Calculated properties

Compound, Space group, System, Method, Remark, Result
PbSiGe2, P-4m2, -0.5% biaxial strain in the (001) plane, rev-vdW-DF2, -, density of states N(E) averaged over approximately EF ± 0.2 eV 0.124 states/eV per atom; energy relative to the unstrained structure 0.365 meV/atom; ⟨σ∥⟩ (tension positive) -0.419 GPa
trigonal PdCo2, P-3m1, +1.5% equibiaxial strain in (0001), DFT-PBE, -, density of states N(E) averaged over approximately EF ± 0.2 eV 0.835 states/eV per atom; Fermi-surface average of vF 3.833 10⁵ m/s; spin polarisation near the Fermi level -61.86 %; largest single-site spin moment (m_max) 1.813 μB
monoclinic Pt2SSeTe2, Pm, -1% equibiaxial strain in (001), r²SCAN+rVV10, -, density of states N(E) averaged over approximately EF ± 0.2 eV 0.273 states/eV per atom; energy relative to the unstrained structure 1.486 meV/atom; ⟨σ∥⟩ (tension positive) -1.087 GPa
monoclinic PtTiSe4, P2/m, constrained to the TiPtS4 lattice, vdW-DF-cx, doubtful, density of states N(E) averaged over approximately EF ± 0.2 eV 0.260 states/eV per atom
WTe2, -, "sheet, +0.75% biaxial strain in its plane", DFT-r2SCAN, -, density of states N(E) averaged over approximately EF ± 0.2 eV 0.108 states/eV per atom; energy relative to the unstrained structure 1.703 meV/atom; avg. in-plane σ2D (tension > 0) 1.014 N/m
hexagonal MgLi7, P-6m2, +0.8% equibiaxial strain in (0001), DFT (LDA), -, density of states N(E) averaged over approximately EF ± 0.2 eV 0.488 states/eV per atom
tetragonal Sn2Ni3Pt3, P-4m2, -0.8% strain applied along the [110] axis, DFT-PBEsol, doubtful, density of states N(E) averaged over approximately EF ± 0.2 eV 0.392 states/eV per atom
tetragonal Sn2PbSrSe6, P4/mmm, constrained to the BaPbSn2Se6 lattice, LAK, -, density of states N(E) averaged over approximately EF ± 0.2 eV 0.372 states/eV per atom
tetragonal Ni2Pt3Fe5, P4/mmm, -, DFT-PBE, -, density of states N(E) averaged over approximately EF ± 0.2 eV 0.676 states/eV per atom; spin polarisation near the Fermi level -44.91 %; largest single-site spin moment (m_max) 2.770 μB
orthorhombic Sb2TiFeO6, Pmm2, -, DFT-r2SCAN, not the ground state, density of states N(E) averaged over approximately EF ± 0.2 eV 0.121 states/eV per atom; spin polarisation near the Fermi level -82.73 %; largest single-site spin moment (m_max) 3.576 μB
rhombohedral RuCdP2, R3m, constrained to the ZnRuP2 lattice, DFT-PBEsol, -, density of states N(E) averaged over approximately EF ± 0.2 eV 0.803 states/eV per atom; Fermi-surface average of vF 3.867 10⁵ m/s
rock-salt zirconium(III) nitride, -, -1.6% strain applied along the [001] axis, rSCAN, -, "density of states N(E) averaged over approximately EF ± 0.2 eV 0.314 states/eV per atom; Fermi-surface average of vF 10.60 10⁵ m/s; energy relative to the unstrained structure 5.435 meV/atom; σ (uniaxial, tension positive) -8.943 GPa"
tetragonal NiNa5SO2, P4/mmm, +1% equibiaxial strain in (100), DFT-PBE, -, density of states N(E) averaged over approximately EF ± 0.2 eV 0.612 states/eV per atom; spin polarisation near the Fermi level -100 %; largest single-site spin moment (m_max) 0.760 μB
tetragonal TaTiBa2O6, P4/mmm, at 12 gigapascals, WC, -, density of states N(E) averaged over approximately EF ± 0.2 eV 0.187 states/eV per atom
beta′-ZnAg, Pm-3m, -, WC, -, density of states N(E) averaged over approximately EF ± 0.2 eV 0.251 states/eV per atom; Fermi-surface average of vF 14.00 10⁵ m/s
SnAg2Ga, Fm-3m, at 12 GPa, DFT (LDA), -, density of states N(E) averaged over approximately EF ± 0.2 eV 0.378 states/eV per atom; Fermi-surface average of vF 12.45 10⁵ m/s
monoclinic CoIrGeSi, P2_1, -1% strain applied along the [001] axis, DFT (LDA), "doubtful: the average over energy may be far from the value at the Fermi level itself, and can even change the other way", density of states N(E) averaged over approximately EF ± 0.2 eV 0.354 states/eV per atom
tetragonal NiPtZr2, P4/mmm, -, DFT-PBEsol, -, density of states N(E) averaged over approximately EF ± 0.2 eV 1.107 states/eV per atom; Fermi-surface average of vF 4.001 10⁵ m/s
trigonal CoCr2Mn, P3m1, -, DFT-r2SCAN, -, density of states N(E) averaged over approximately EF ± 0.2 eV 1.244 states/eV per atom; Fermi-surface average of vF 2.428 10⁵ m/s
Ni4GeSi3, R3, -1% biaxial strain in the (0001) plane, DFT-PBEsol, -, density of states N(E) averaged over approximately EF ± 0.2 eV 0.366 states/eV per atom
NaCl-type tin monoarsenide, -, -, DFT-r2SCAN, -, density of states N(E) averaged over approximately EF ± 0.2 eV 0.312 states/eV per atom; Fermi-surface average of vF 15.01 10⁵ m/s
orthorhombic SnCuAg2, Pmm2, at 20 gigapascals, revPBE, -, density of states N(E) averaged over approximately EF ± 0.2 eV 0.233 states/eV per atom
tetragonal AgTe2Se, I4/mmm, -4.5% strain applied along the [001] axis, WC, doubtful, density of states N(E) averaged over approximately EF ± 0.2 eV 0.505 states/eV per atom; energy relative to the unstrained structure 17.40 meV/atom
trigonal CuCo2W, P3m1, -, PW91, -, density of states N(E) averaged over approximately EF ± 0.2 eV 1.085 states/eV per atom; Fermi-surface average of vF 2.724 10⁵ m/s; spin polarisation near the Fermi level -43.27 %; largest single-site spin moment (m_max) 1.623 μB